Simulation summary

## LaPtPdGa2 (space group P4/nmm), (100) surface, 4.3 Å film
DFT-r2SCAN results
calculated band gap: 0.00 eV